optB88-vdW//rev-vdW-DF2 predicts that the dissociation of adsorbed CHC into adsorbed C2 and H on Ir(111) (remark: the same calculation in rev-vdW-DF2 missed its lab check) has an activation barrier from the adsorbed reactant of 1.53 eV.